α-cristobalite SiO2(101) terminated by 4.9 non-geminal single silanol groups per nm², reaction O-Cu(acac)* + HCOOH → O-Cu(O2CH)* + Hacac (co-reactant's ligand exchange; following O-H* + Cu(acac)2 → O-Cu(acac)* + Hacac; the grafted Cu is bonded to one O of the surface), 1.63 nm² cell
functional: HSE06-D3(BJ)//r2SCAN+rVV10
remark: not checked against measurements
energy of adsorption before reaction, with negative values for bound states: -0.98 eV
reaction energy from separated reactants to separated products: 1.01 eV
reaction energy ΔE, separated reactants → separated products, at the most favorable site found: 0.56 eV
reaction energy to the adsorbed product state, referenced to the separated reactants, before desorption: -0.07 eV
energy required to desorb the gaseous product: 1.08 eV